Simulation summary

Formula; Space group; Case; Method; Remark; Equilibrium activation energy of diffusion as an interstitial, from its most stable site [eV]
Ti; P6₃/mmc; Ni solute; RPBE on r2SCAN geometries; the same calculation in r2SCAN missed its lab check; 1.40